Simulation summary

SevenNet-l3i5 (machine-learned potential) run on Na2TeF6 (P312, #149) finished: energy of formation = -2.46 eV/atom
DFT (PBEsol) run on Zr2PtSi2(100) surface (Immm, #71), 5.7 Å thick film finished: surface energy = 2.38 J/m2
PBEsol+DMFT run on RuRh3Co2 (P3m1, #156) finished: computed band gap = 0.00 eV
hybrid DFT (HSE06) run on La6IrRhO14 (C2/m, #12) finished: largest spin moment on one atom = 1.387 μB
r2SCAN+D3(BJ)-ATM run on NaBa3NbO6 (R-3c), neutral Nb vacancy, 44-atom cell, from the pure elements finished: defect formation energy = 16.28 eV
DFT (LDA) run on Sc2NiIn2Sn4(100) surface (Cmmm, #65), 6.3 Å thick film finished: density of states within about 0.2 eV of the Fermi level = 0.714 states/eV per atom
DFT (r2SCAN) run on Sc5SnTe5(100) surface (C2/m, #12), 12.2 Å thick film finished: density of states within about 0.2 eV of the Fermi level = 0.416 states/eV per atom
MACE-MPA-0 (machine-learned potential) run on Fe5Ir4 (I4/mmm, #139) (remark: not the ground state) finished: shear modulus (Hill average) = 104.9 GPa, Young's modulus (Hill average) = 267.0 GPa, elastic constant C11 = 348.1 GPa, elastic constant C12 = 94.35 GPa, elastic constant C13 = 152.2 GPa, elastic constant C33 = 272.2 GPa
MACE-MPA-0 (machine-learned potential) run on Zr7TiCo2Ag6 (I4mm, #107) finished: bulk modulus = 105 GPa
hybrid DFT (HSE06) run on AgInSTe(010) surface (Cc, #9), 8.6 Å thick film finished: computed smallest direct gap = 2.091 eV
DFT (PBEsol) run on LaCu2P2, thin film exposing the (10-11) face, slab thickness of about 12 Å, indexed in the ordered cell, La atoms nearest the surface replaced with Gd finished: mean distance to the nearest neighbour = 2.409 Å, height between the outermost atoms = 8.924 Å, distance from a replaced site to the nearest atom of the rest of the film = 2.800 Å
DFT (PBEsol) run on LiBaBi(11-20) surface (P6_3/mmc, #194), 9.9 Å thick film finished: computed band gap = 0.46 eV
HISS run on GdYCuO4 (Cmcm, #63) finished: largest spin moment on one atom = 6.920 μB
hybrid DFT (HSE06) run on MnAlSi (I4mm, #107) finished: computed widest gap near the Fermi level = 2.041 eV, computed gap between filled and empty levels = 2.041 eV
optB88-vdW run on Ba4Sr3Ca2(010) surface (C2/m, #12), 10.0 Å thick film finished: work function = 2.66 eV
DFT (r2SCAN) run on MnCu3Al6 (P3m1, #156) finished: lattice constant a = 4.108 Å, lattice constant c = 10.06 Å, density = 4.605 g/cm³, mean distance to the nearest neighbour = 2.479 Å, shortest distance between two atoms = 2.451 Å